First-principles data

| crystal | space group | theory | result |
|---|---|---|---|
| Sm2Mo2C3 | C2/m | DFT (r2SCAN) | volume per atom 15.7 Å^3/atom |
| Cs2Cr2Cl5F | Cc | r2SCAN+U+rVV10 | magnetic moment 0.00 μ_B/atom |